Computed values

We ran r²SCAN on Cd4 S3 Se1 (Pmm2) and found that its minimum optical phonon frequency ω_min at the Γ point (imaginary modes negative) is 41.08 cm-1, its average lattice thermal conductivity at room temperature is 9.164 W m⁻¹ K⁻¹ and its direction-averaged lattice contribution to the thermal conductivity at room temperature with every element isotopically pure is 9.427 W m⁻¹ K⁻¹.

We ran MACE-MPA-0 (machine-learned potential) on GaAlB2N4 (R3m) and found that its shear modulus (VRH average) is 123.7 GPa, its Young's modulus (Voigt–Reuss–Hill average) is 319.2 GPa, its single-crystal elastic constant C11 is 426.4 GPa, its single-crystal elastic constant C12 is 187.0 GPa, its single-crystal elastic constant C13 is 114.4 GPa and its single-crystal elastic constant C33 is 603.0 GPa.